Cd2ZnBe2SSe4 (#8); LDA (remark: doubtful: it includes the strain energy of another functional's geometry); mixing energy relative to Be2Cd3SSe4 and Be2Zn3SSe4 in the Imm2 structure 5.317 meV/atom